DFT results

With r²SCAN, we obtain for a H_i-Si_N pair in beta-silicon nitride (P6_3/m, no. 176) (on the N site with 3 Si neighbours at a mean 1.74 Å, net spin 0 μB at charge 0 and 1 μB at charge -1) (remark: one charge is never the lowest (negative U); such values missed their lab check) an E_rel (q = 0, from the q = -1 geometry) of 1.75 eV.
Calculations on the reaction Ni(tmeda)Cl2* → Ni(tmeda)Cl* + Cl* on Ni/Si-terminated NiSi(111) precovered with 2.6 H per nm² (1.54 nm² cell, tmeda: tetramethylethylenediamine) with harmonic transition-state theory on rev-vdW-DF2 (remark: this method missed its lab check on clean surfaces' barriers; an adsorbed state may be short-lived; may be too fast, as any rise to the separated fragments isn't counted) yield a log10 k_f(200 °C) in s⁻¹ of 10.8, a log10 k_f(300 °C) in s⁻¹ of 11.1 and a log10 k_f(400 °C) in s⁻¹ of 11.3.
With transition-state theory on PBEsol with r2SCAN+rVV10's prefactor, we obtain for a single Zr atom adsorbed on Au(111) (remark: the same calculation in r2SCAN+rVV10 missed its lab check on barriers; the adatom is metastable, as it's lower once it enters or rearranges the surface; only a scale, as the barrier is under 3 kT) a hopping rate per path in the easiest direction at 100 °C of 2.8e+11 s⁻¹, a hopping rate per path in the easiest direction at 250 °C of 6.1e+11 s⁻¹ and a hopping rate per path in the easiest direction at 400 °C of 9.3e+11 s⁻¹.
Calculations on an F atom (in BF2; bonded to B) of reacted BF3 (split into BF2 (on Hf and O) and F (on Hf)) on bare monoclinic HfO2(001) (coverage 0.95 per nm²) with r2SCAN ΔSCF on r2SCAN+rVV10 geometries (remark: not checked against measurements; the surface is metastable, as it has a lower form; other products may be lower) yield a F 1s BE shift (reference: F attached to B in BF3 vapor) of -3.54 eV, a F 1s BE shift, initial-state part (reference: F bonded to B in gas-phase BF3) of -1.84 eV and a final-state effect on the F 1s core-electron binding energy shift from F bonded to B in gaseous BF3 of -1.70 eV.
With HSE06-D3(BJ)//r2SCAN+rVV10 with a ωB97M-V cluster correction, we obtain for the reaction Ge-H* + TiCl4 → Ge-TiCl3* + HCl (ligand exchange on a hydrogen-ended surface) on H-terminated Ge(111) with one H per top-layer Ge atom (1.25 nm² cell) (remark: not checked against measurements) an adsorption energy before reaction (negative if bound) of -0.44 eV, an overall reaction energy, from separated reactants to separated products of 0.59 eV, a ΔE_rxn from the separated reactants to the adsorbed products, prior to desorption of 0.38 eV and a ΔE_des of the gaseous product of 0.20 eV.
With r2SCAN ΔSCF on r2SCAN+rVV10 geometries, we obtain for a Sn atom (in C3H9O3Sn; bonded to 3 O, and to 2 O of the surface) of the adsorbed product of the step O-H* + Sn(OMe)4 → O-Sn(OMe)3* + MeOH on hydroxyl-terminated wurtzite ZnO(0001) with bridging OH at a surface density of 5.6 nm⁻² (coverage 0.92 per nm²) (remark: not checked against measurements; the slab has an unscreened polarization field; the product may have lower forms) a core-level Sn 3d5/2 binding-energy shift (relative to Sn bonded to 4 O in gaseous Sn(OMe)4) of -3.18 eV, an initial-state part of the Sn 3d5/2 shift (relative to Sn bonded to 4 O in gaseous Sn(OMe)4) of -1.88 eV and a final-state (screening) part of the Sn 3d5/2 shift (relative to Sn bonded to 4 O in gaseous Sn(OMe)4) of -1.30 eV.
With r2SCAN+rVV10, we obtain for one HCl molecule in amorphous GeSe2 (at one cell's lowest site, centred 3.51 Å from the nearest atom of the undisturbed glass, closest contact H to Se 2.40 Å, at rest) (remark: a learned potential made the glass) a QTAIM charge of the molecule of -0.06 e, a separation of the bonded atoms in the molecule of 1.310 angstrom, a max. glass-atom displacement of 0.16 angstrom and a strain energy stored in the glass of 0.02 eV.
With LAK on r2SCAN geometries, we obtain for a Ga atom (bonded to 4 O; 2.48 Å from the defect) at interstitial H (charge -1; as a hydroxyl; nearest metals Ga at 2.5 Å, Ga at 2.5 Å, In at 2.6 Å, In at 2.7 Å and In at 2.8 Å) in amorphous 4:1:1 indium-gallium-zinc oxide (remark: such values missed their lab check; a learned potential made the glass; the structure isn't a minimum in HSE06; metals trap two of the electrons, and in HSE06 such forms are almost never as stable as charge +1) a ⁷¹Ga QCC (C_Q) of 24.0 MHz.
Calculations on a Ga atom (with a share of the trapped electrons; neighbours O at 1.92, 1.93, 1.97 and 2.11 Å; nearest metal Ga at 2.50 Å; 1.78 Å from the defect) at an O vacancy holding one H (charge -1; as H on metal; the missing O was bonded to 3 Ga; nearest metals Ga at 1.8 Å, Ga at 1.8 Å, Ga at 2.0 Å, Ga at 3.3 Å and Ga at 3.6 Å) in amorphous In-Ga oxide (In:Ga = 1:5) with r2SCAN ΔSCF (remark: not checked against measurements; a learned potential made the glass; metals trap two of the electrons, and in HSE06 such forms are almost never as stable as charge +1; without the cell's charged background, about 0.2 eV higher per unit of positive charge) yield a core-electron binding energy shift ΔCEBE of Ga 2p from the Ga mean in the defect-free film of -0.85 eV.
With rev-vdW-DF2, we obtain for CH3NCCH2 adsorbed on Al-terminated Ni2Al3(10-11) (remark: this method missed its lab check) an E_ads (negative if bound) of -3.22 eV and a formation energy w.r.t. CH4(g) + NH3(g) + H2(g) of 1.89 eV.
With r2SCAN+rVV10, we obtain for non-polar orthorhombic (Pbcn) Hf0.5Zr0.5O2 with Se on 3.12% of the anion sites (stress-free, one quasi-random Hf16Zr16O62Se2 cell) (remark: not checked against measurements) a calculated band gap E_g (counting any defect levels) of 2.96 eV.
Calculations on B on Ga's site next to Li on Ga's site in wurtzite GaN (P63mc) (charge -1, spin 1/2, about C1 symmetry, nucleus: Ga with 4 N at 1.93 to 2.00 Å, 4.38 Å from the atom with the most spin) with DD-PBE0 on HSE06 geometries yield a C_Q(⁶⁹Ga) of 9.47 MHz and a N↑ − N↓ in the atom's Voronoi cell of 0.012 electrons.
Calculations on the aqueous conversion of [Co(C9H6NO)(H2O)4]⁺ (octahedral, quartet, ligand bound by 1 phenolic O and 1 ring N) to [Co(C9H6NO)(H2O)3]⁺ (trigonal bipyramidal, quartet, ligand bound by 1 phenolic O and 1 ring N) (balanced by liquid water; ligand, in any protonation state: 8-hydroxyquinolinate) with r2SCAN-D4/SMD//B3LYP-D4 with no outer waters (remark: not checked against measurements) yield a ΔG°(25 °C) of 13.1 kJ/mol.
Calculations on an added F atom (bonded to 2 Al at 1.78 to 1.79 Å with an angle of 152°; 1.2 Å into the amorphous Al2O3 from the interface) at an O vacancy with added 2 F (charge 0; 0.9 Å into the amorphous Al2O3 from the interface) in a stack of a-Al2O3/β-Ga2O3(-201) with HSE (remark: one small model of the interface; the glass has partly ordered) yield a ground-state F partial charge from intrinsic atomic orbitals of -0.49 e.
With ωB97M-V//ωB97X-D3(BJ), we obtain for the reactant complex of the gas-phase protolysis MoHCp2I + HI → MoCp2I2 + H2 (singlet) (remark: not checked against measurements) a relative enthalpy at 298 K (vs. separated reactants) of -19.0 kJ/mol.
With r²SCAN, we obtain for an N-vacancy–2H complex near the interface of a Si3N4 overlayer on Si(001) (2.1 Å into the amorphous Si3N4 from interface 1) (remark: one site in one model; the defect moves or rebonds away from this site; not checked against measurements) a total detachment energy of 2 H to free atoms at unchanged charge state +1 of 4.49 eV.
With HSE, we obtain for the Na_i defect in Zn4SeS3 (P-43m, no. 215) (an ordered alloy, with the pure elements as reservoirs) (remark: a lower state may be missing; not checked against measurements) a defect formation energy with E_F halfway between the VBM and CBM of 0.25 eV, a preferred defect charge q with the electron chemical potential at mid-gap of 1 e and a formation energy (charge +1, Fermi level at VBM) of -1.26 eV.
Calculations on the second transition state in the aqueous cleavage of the Si-C bond of SiF3-C6H5 (a cluster model of a low-k film, as made or after a plasma) by water (3 further explicit waters, in pure water, associative path; at this point: Si-C breaks and 3 H transfers) with ωB97M-V/SMD//B3LYP-D4 yield a WBI(Si–C_leaving) of 0.55, an intrinsic atomic orbital partial charge on the central silicon atom of 1.95 e and a leaving C atom charge (IAO) of -0.54 e.
Calculations on a single Na adatom on monolayer 1T-SnS2 with transition-state theory on r2SCAN+rVV10 (remark: this method missed its lab check on barriers; may depend on the cell and k-mesh; only a scale, as the barrier is under 3 kT) yield a hopping rate per path in the easiest direction at 250 °C of 1.9e+11 s⁻¹ and a hopping rate per path in the easiest direction at 400 °C of 3.3e+11 s⁻¹.
Calculations on the Ir_i defect in zinc-blende gallium arsenide (charge +2, spin 1/2, about Cs symmetry, nucleus: As with 1 Ir at 2.44 Å and 3 Ga at 2.48 Å, 2.44 Å from the atom with the most spin) with DD-PBE0 on HSE06 geometries (remark: the isotropic part lacks core polarization) yield an isotropic hyperfine coupling to arsenic-75 of 106 MHz and a ⁷⁵As dipolar hyperfine coupling A_dip (A∥ = A_iso + 2A_dip) of 39.8 MHz.
With r²SCAN, we obtain for cleavage fracture on a (001) plane decorated with Al_Mo substitutional defects in MoSi2 (molybdenum disilicide) (I4/mmm, no. 139) (C11b structure, 2.44 Al per nm² or 1 per 4 primitive cells of the plane, neutral cell, cut between atomic planes 1.33 Å apart, with Si outermost on both sides, with Al on the relaxed surface after cleaving) an Al Bader charge of 1.74 e, a closest Al-Si contact of 2.669 angstrom and an Al height above the topmost host atom of -1.30 angstrom.
With r2SCAN ΔSCF on r2SCAN+rVV10 geometries, we obtain for an F atom (bonded to C; one of 7 alike) of intact adsorbed octafluorocyclobutane on surface-hydroxylated m-ZrO2(-111) (4.5 OH_br/nm²) (coverage 0.75 per nm²) (remark: not checked against measurements) a F 1s BE shift (reference: F attached to C in C4F8 vapor) of -0.54 eV, a F 1s BE shift, initial-state part (reference: F bonded to C in gas-phase C4F8) of 0.29 eV and a final-state effect on the F 1s core-electron binding energy shift from F bonded to C in gaseous C4F8 of -0.83 eV.
Calculations on the gas-phase ion-pair formation e⁻ + Zr(OMe)4(NCMe) → Zr(OMe)4⁻ + MeCN⁺ + e⁻ (NCMe: acetonitrile) with ωB97M-V//ωB97X-D3(BJ) (remark: not checked against measurements) yield a thermodynamic threshold (T = 0 K) of 12.69 eV.
With HSE, we obtain for an N vacancy with added H near the Al2SiO5/GaN(0001) interface (1.5 Å into the GaN from interface 1, the Ga face, (0001), of GaN against Al2SiO5) (remark: one site in one model; the passivant doesn't stay bonded at the defect; its depth differs with its charge) a total spin moment in charge state +3 of 1 μ_B, a shortest interatomic distance from the H atom to a bonded neighbour, O, charge state +3 of 1.081 angstrom, an IAO partial charge on H (charge state +3) of 0.38 e and a max. Hirshfeld spin per atom (Ga, q = +3) of 0.43 μ_B.